r2SCAN predicts that Sr$_3$Ca$_3$P$_2$Cl$_6$ (space group I2$_1$3) has a magnetic moment of 0.00 μ_B/atom.
r2SCAN+D4 predicts that WMo$_3$Se$_2$S$_6$ (space group P$\bar{6}$m2) has a magnetic moment of 0.00 μ_B/atom.
r2SCAN gives sodium stannate (space group C2/m) a magnetic moment of 0.00 μ_B/atom.
r2SCAN predicts that matlockite-type bismuth oxychloride has a magnetic moment of 0.00 μ_B/atom.